Crystal  Space group  System  Theory  Remark  Result
splitting of CH2CHCH2* into CH2CH* and CH2* on the NiSi2(111) surface with silicon as the outermost layer  -  -  optB88-vdW//rev-vdW-DF2  the same calculation in rev-vdW-DF2 missed its lab check  activation energy (Ea) relative to the adsorbed reactant state 1.86 eV
dissociative electron attachment to gas-phase PdOBr yielding O⁻ and PdBr  -  -  B2GP-PLYP-D3(BJ)//ωB97X-D3(BJ)  not checked against measurements  0 K thermochemical limit for the reaction 0.92 eV
amorphous HfO2 with 6.7 OH/nm²  -  reaction C4H9S* → C4H8 + S* + H* at a full inhibitor layer of butanethiol (bound by BuSH + OH* → C4H9S* + H2O; 3.3 per nm²), A = 1.19 nm² per cell  transition-state theory on rev-vdW-DF2//r2SCAN+rVV10  r2SCAN+rVV10 missed its lab check on layers' densities and losses; one patch of a glass that a learned potential made; with estimated vibrations  log10[k₊ (s⁻¹)] for the forward reaction at 250 °C -5.4
orthorhombic LuAl  #57  structure optimized with r2SCAN, axes chosen so that b > a > c  HSE06 + Boltzmann transport with a constant mean free path  the same calculation in r2SCAN missed its lab check; the mean Hall coefficient's sign depends on the scattering that is assumed  ordinary Hall coefficient for B ∥ a and ωcτ ≪ 1 at 295 K (RH < 0 for electrons) 1.57 ×10⁻¹⁰ m³/C; initial slope dρ_H/dB of the ordinary Hall resistivity for B ∥ b at 295 K (negative if electron-like) -0.962 ×10⁻¹⁰ m³/C; ordinary part of the weak-field Hall coefficient at 295 K for H//c (RH < 0 if electron-like) 1.78 ×10⁻¹⁰ m³/C; directional mean of the ordinary Hall coefficient for ωcτ ≪ 1 at 295 K (RH < 0 for electrons) 0.797 ×10⁻¹⁰ m³/C
freestanding (001)-oriented Hf0.5Zr0.5O2 thin film 4 cation layers thick, cut from the ferroelectric orthorhombic Pca2_1 phase  -  c as the polar axis, Hf layers alternating with Zr layers, 26 Å² surface cell with 1 H⁺ bound to the negative side and 1 OH⁻ to the positive side  HSE06 on r2SCAN+rVV10 geometries  not checked against measurements; rough, as the bare film leaves this phase  reaction energy ΔE per +/− charge pair deposited on the surfaces of the adsorbate-free slab, with H2O as reactant (negative if downhill) -0.547 eV
gas-phase dissociative ionization e⁻ + Zn(MeCp)2 → Zn(MeCp) + MeCp⁺ + 2 e⁻  -  -  r2SCAN-D4//ωB97X-D3(BJ)  not checked against measurements; a ground state's spin is unsure  0 K thermochemical limit for the reaction 10.19 eV
amorphous W50Si20N30  -  without spin  r2SCAN  not checked against measurements; a learned potential made the glass  density (ρ) 13.04 g/cm³; density of states at the Fermi level 0.35 states/(eV atom)
bare (0001)-oriented ruthenium surface  -  ordered monolayer of the thiol C11H25NS (R-SH → RS* + ½ H2, R = 11-aminoundecyl), molecules packed at 4.54 per nm², 2 to a cell  rev-vdW-DF2  -  N_gauche in the tails 0 per cell; mean number of adsorbate–substrate bonds 3 per molecule; average distance from the adsorbate's S to the surface Ru atoms it is bonded to 2.46 Å